{"formula": "the gas-phase protolysis TiCp(OH)Cl2 + H2O → TiCp(OH)2Cl + HCl", "xc": "transition-state theory with Eckart tunneling on ωB97M-V//ωB97X-D3(BJ)", "remark": "this method missed its lab check on rates", "log10 of the reaction efficiency k/k_coll at 100 °C in the high-pressure limit": -9.7, "log10 of the reaction efficiency k/k_coll at 200 °C in the high-pressure limit": -8.8, "log10 of the reaction efficiency k/k_coll at 300 °C in the high-pressure limit": -8.2, "log10 of the reaction efficiency k/k_coll at 400 °C in the high-pressure limit": -7.8}
{"formula": "polar orthorhombic Hf0.5Zr0.5O2 (space group Pca2_1) with 12.5% of the cations replaced by Sc and 6.25% by W", "case": "stress-free, one quasi-random Hf13Zr13Sc4W2O64 cell, single domain, axis 1 the long one and 3 along the polarization as counted from fluorite", "xc": "DFT (LDA)", "remark": "not checked against measurements", "d33 [pm/V]": -3.1, "d31 [pm/V]": -2.8, "d32 [pm/V]": -2.4, "d15 [pm/V]": -3.3, "d24 [pm/V]": 8.2, "d33,f piezo coefficient of a clamped thin film (c-axis direction) [pm/V]": -4.77}
{"formula": "SiC", "sg": "F-43m", "case": "Ti on Si's site at the C core of the 30° Shockley partial, Burgers vector 1/6⟨112⟩, line along ⟨110⟩, glide plane (111), core structure: glide set, with its core atoms paired along the line, one defect per 12.3 Å of line", "xc": "HSE06 on r2SCAN geometries", "remark": "the same calculation in r2SCAN missed its lab check in Si", "defect–dislocation binding energy at E_F = E_V + 0.53 eV, positive for attraction [eV]": 0.75, "defect–dislocation binding energy at E_F = E_V + 2.23 eV, positive for attraction [eV]": 0.75}
{"formula": "B diffusion along the (11-23)[1-100] symmetric tilt grain boundary in hcp Ru", "xc": "DFT (PBEsol)", "remark": "the same calculation in r2SCAN missed its lab check", "E_m(B_i) along [1-100] [eV]": 1.42, "E_m(B_i) along [11-2-2] [eV]": 1.72}
{"formula": "amorphous indium zinc oxide with an atomic In:Zn ratio of 2:1", "case": "In atom (bonded to 6 O; 3.00 Å from the defect) at an O vacancy with one H 3.1 Å away (charge -1; as H on metal; the missing O was bonded to 3 In; the metals nearest to the vacant site are In at 1.5 Å, In at 2.1 Å, In at 2.4 Å, Zn at 2.4 Å and In at 3.6 Å)", "xc": "DFT (r2SCAN)", "remark": "such values missed their lab check, which had only other elements; a learned potential made the glass; it may ionize in a larger cell; metals trap two of the electrons, and in HSE06 such forms are almost never as stable as charge +1; includes a lasting rearrangement of the glass", "¹¹⁵In quadrupole coupling C_Q (eQV_zz/h) [MHz]": -206, "electric field gradient asymmetry parameter": 0.71}
{"formula": "monoclinic HfO2(010) sandwiched between Pt(111) electrodes", "case": "O atom (bonded to 3 Hf at 2.02 to 2.22 Å; 2.6 Å from the defect's centre; 3.7 Å into the monoclinic HfO2(010) from the electrode's outer plane) at interstitial O (1.9 Å into the monoclinic HfO2(010) from the electrode's outer plane) in a stack", "xc": "r2SCAN ΔSCF", "remark": "atoms' shifts narrowly missed their lab check; one small model of the interface; the oxide's binding energies are probably too high", "Fermi-level-referenced O 1s binding energy (calibrated with one measured line) [eV]": 529.65}
{"formula": "α-Al2O3", "sg": "R-3c", "case": "interstitial Co, charge +2, spin 3/2, about Ci symmetry, nucleus: O with 4 Al at 1.90 to 2.08 Å and 1 Co at 1.99 Å, 1.99 Å from the atom with the most spin, mean of 4 alike", "xc": "hybrid DFT (HSE06)", "¹⁷O principal hyperfine coupling constant (smallest in magnitude) [MHz]": -9.69, "oxygen-17 hyperfine interaction tensor eigenvalue with the middle absolute value [MHz]": -11.6, "¹⁷O principal hyperfine coupling constant (largest in magnitude) [MHz]": -22.5, "A_iso^core(¹⁷O) [MHz]": 2.90}
{"formula": "α-cristobalite SiO2(101) with 4.9 single silanols per nm²", "case": "band of the antisymmetric deformation of CH3 bonded to Si (6 modes per cell) at the reacting site before the step O-SiMe3* + AlMe3 → O-AlMe2* + SiMe4 (earlier: SiMe3(NMe2) binds at O-H and loses NMe2 as HNMe2), 1.6 nm² cell", "xc": "r2SCAN+rVV10", "remark": "such values missed their lab check in r2SCAN+rVV10", "harmonic wave number of the lowest-energy mode in the band [cm⁻¹]": 1434, "max. harmonic freq. in the band [cm⁻¹]": 1465, "vibrational wavenumber (harmonic, probing field normal to the surface) [cm⁻¹]": 1460, "harmonic wavenumber for an electric field parallel to the surface [cm⁻¹]": 1448}
{"formula": "bare W(110)", "case": "ordered monolayer of the carboxylic acid C12H22O2 (R-COOH → RCOO* + ½ H2, R = undec-10-enyl), 4.04 molecules per nm², 2 per cell", "xc": "optB88-vdW on rev-vdW-DF2 geometries", "remark": "this kind of calculation missed its lab check; such changes were mostly too negative; noisy by about 0.05 eV; a carboxylate has bent over, and binds through its carbon too", "work function shift ΔΦ on coating [eV]": -1.26}
{"formula": "Si(110) covered with hydrogen except at the reacting site", "case": "band of the Si-H stretch of SiH bonded to Ge and two Si (one mode per cell) at the reacting site before the step Br* + H* → HBr(g) (at two bonded surface atoms (Ge-Br and Ge-H)), 1.3 nm² cell", "xc": "r2SCAN+rVV10", "d_avg of the bonds involved in the stretching mode [Å]": 1.492, "Cartesian force constant of the bonded pair projected onto the bond axis [eV/Å²]": 16.1}
{"formula": "Cu", "sg": "Fm-3m", "case": "randomly placed In atoms on Cu sites, 25.0 per 100 lattice sites", "xc": "DFT (PBEsol)", "remark": "the lattice partly rebuilt itself on relaxing; a cell changed shape, which a film might not allow", "shortest In–In distance [Å]": 2.80, "smallest separation between any indium atom and its nearest copper neighbour [Å]": 2.48, "shortest Cu–Cu distance [Å]": 2.35}
{"formula": "w-aluminum nitride", "case": "nearest-neighbor O(N)–Ge(Al) pair, charge 0, Cs symmetry", "xc": "HSE06 at r2SCAN's lattice", "average distance between the defect O atom and 3 neighboring Al atoms [Å]": 1.802}